Simulation summary

HISS gives Hf2PtGe in P21/m a DOS within ~0.2 eV of E$_F$ of 0.388 states/eV per atom.
PET-OMat-S (machine-learned potential) gives orthorhombic Br1 Cl2 Cu1 I1 Rb2 in Amm2, #38 (remark: not the ground state) a G$_{Hill}$ of 5.43 GPa, an E$_{Hill}$ of 13.67 GPa, a Poisson's ratio (Hill) of 0.258, an aggregate compressional wave velocity V$_P$ of 2.270 km s⁻¹, a transverse elastic wave velocity in the polycrystal of 1.296 km s⁻¹ and a θ$_D$^el of 128.0 K.